Simulation summary

With r²SCAN+D3(BJ), we obtain for monoclinic Na₃LiBe₂S₄ in Cm (remark: doubtful: it includes the strain energy of another functional's geometry) a Na₂BeS₂–Li₂BeS₂ mixing energy (Ibam endmembers as reference) of 14.98 meV atom⁻¹.
With r²SCAN+D3(BJ), we obtain for monoclinic NaLi₃Be₂S₄ in Cm (remark: doubtful: it includes the strain energy of another functional's geometry) a Na₂BeS₂–Li₂BeS₂ mixing energy (Ibam endmembers as reference) of 16.41 meV atom⁻¹.